First-principles data

When Mg3Sb2As2P2 in Cmm2 (+1% uniaxial strain along [010]) is calculated with LDA, the theoretical energy band gap is 0.00 eV.
When trigonal NbTaC in P3m1, trigonal (biaxial ε$_∥$ = +3%, (11-20) plane) is calculated with LDA, the theoretical energy band gap is 0.00 eV.